DFT results

Q: What does transition-state theory on rev-vdW-DF2//r2SCAN+rVV10 give for the reaction O-Sn(NMe2)3* + OH → O-Sn(NMe2)2(OH)* + NMe2 (ligand's substitution by a radical; following O-H* + Sn(NMe2)4 → O-Sn(NMe2)3* + HNMe2; the grafted Sn is bonded to one O of the surface) on SiO2(101) surface (α-cristobalite) bearing 4.9 OH/nm² as single silanols (1.63 nm² cell) (remark: not checked against measurements; an electron probably moves on adsorption; the products lie above the transition state; the saddle may be that of another motion; the surface has already gained unpaired spins)?
A: The log10 of the rate constant of crossing the barrier in s⁻¹ (from the adsorbed state, 100 °C) is 8.3, the log10 of the rate constant of crossing the barrier in s⁻¹ (from the adsorbed state, 200 °C) is 9.2, the log10 of the rate constant of crossing the barrier in s⁻¹ (from the adsorbed state, 300 °C) is 9.8 and the log10 of the rate constant of crossing the barrier in s⁻¹ (from the adsorbed state, 400 °C) is 10.2.

Q: What does transition-state theory on RPBE//r2SCAN+rVV10 give for the reaction H* + H* → H2(g) (recombinative desorption) at two top atoms that surface each other across a trough (Si-H and Ge-H) on hydrogen-terminated Si(110) surface (1.25 nm² cell) (remark: r2SCAN+rVV10 missed its lab check on barriers)?
A: The log10 of the rate constant of crossing the barrier in s⁻¹ (400 °C) is -0.2, the log10 of the rate constant of crossing the barrier in s⁻¹ (600 °C) is 3.2, the log10 of the rate constant of crossing the barrier in s⁻¹ (800 °C) is 5.4 and the log10 of the rate constant of crossing the barrier in s⁻¹ (1000 °C) is 6.9.

Task: estimate the transition-state theory on HSE06-D3(BJ)//r2SCAN+rVV10 with a ωB97M-V cluster correction result for the reaction BCl3(g) + H* → BCl2* + HCl(g) (exchange with a surface group; the two bonds swap partners) at a surface Si atom on H/Si(111) (1.15 nm² cell) (remark: not checked against measurements).
Answer: log10 of the rate constant of crossing the barrier in s⁻¹ (from the adsorbed state, 800 °C) 3.7

Task: estimate the transition-state theory on r2SCAN+rVV10 result for the reaction N-WF5* + NH3 → N-WF4(NH2)* + HF (co-reactant's ligand exchange; following N-H* + WF6 → N-WF5* + HF; the grafted W is bonded to one N of the surface; one surface proton has also moved) on β-Si3N4(0001) with mixed NH2 (6.0 per nm²) and NH (6.0 per nm²) termination (1.50 nm² cell) (remark: this method missed its lab check on barriers; the products lie above the transition state).
Answer: log10 of the rate constant of crossing the barrier in s⁻¹ (from the adsorbed state, 300 °C) 3.6 and log10 of the rate constant of crossing the barrier in s⁻¹ (from the adsorbed state, 400 °C) 4.6

Q: What does transition-state theory on RPBE//r2SCAN+rVV10 give for the reaction Cl* + H* → HCl(g) (recombinative desorption; both atoms leave one Ge atom) with both atoms from the first of two neighbouring top atoms that aren't dimerised (GeH-Cl and GeH-H) on otherwise H-covered Ge(001)-2×1, strained by −3.0% in its plane (2.41 nm² cell) (remark: r2SCAN+rVV10 missed its lab check on barriers)?
A: The log10 of the rate constant of crossing the barrier in s⁻¹ (300 °C) is 0.7, the log10 of the rate constant of crossing the barrier in s⁻¹ (400 °C) is 2.7 and the log10 of the rate constant of crossing the barrier in s⁻¹ (500 °C) is 4.1.

Task: estimate the transition-state theory on RPBE//r2SCAN+rVV10 result for the etch step *RuF4 + *F → RuF5(g) (the Ru is an adatom, and takes F from the terrace) on F-covered Ru(0001) (8.9 F atoms per nm² on the terrace) (1.01 nm² cell) (remark: not checked against measurements; the products lie above the transition state).
Answer: log10 of the rate constant of crossing the barrier in s⁻¹ (from the start of the path, 25 °C) 5.0, log10 of the rate constant of crossing the barrier in s⁻¹ (from the start of the path, 250 °C) 8.5 and log10 of the rate constant of crossing the barrier in s⁻¹ (from the start of the path, 600 °C) 10.4

Q: What does transition-state theory on ωB97M-V//r2SCAN+rVV10 give for the reaction Zn(CH3)2(g) → ZnCH3* + CH3* (dissociative adsorption; ZnCH3 goes to the P atom and CH3 to the In atom) at two top atoms that surface each other across a trough (bare In and bare P) on InP(110) surface without adsorbates (1.47 nm² cell) (remark: r2SCAN+rVV10 missed its lab check on barriers)?
A: The log10 of the rate constant of crossing the barrier in s⁻¹ (from the adsorbed state, 400 °C) is 10.8, the log10 of the rate constant of crossing the barrier in s⁻¹ (from the adsorbed state, 550 °C) is 11.3 and the log10 of the rate constant of crossing the barrier in s⁻¹ (from the adsorbed state, 700 °C) is 11.6.

Task: estimate the transition-state theory on r2SCAN+rVV10 result for the reaction Cl* + H* → HCl(g) (recombinative desorption) at an atom of a step's edge and the lower terrace's nearest (C-Cl and Si-H) on H-precovered 4H-SiC(0001) surface with bilayer steps, bare only where the reaction needs open sites (2.62 nm² cell) (remark: this method missed its lab check on barriers).
Answer: log10 of the rate constant of crossing the barrier in s⁻¹ (1100 °C) 5.5, log10 of the rate constant of crossing the barrier in s⁻¹ (1350 °C) 6.8 and log10 of the rate constant of crossing the barrier in s⁻¹ (1600 °C) 7.8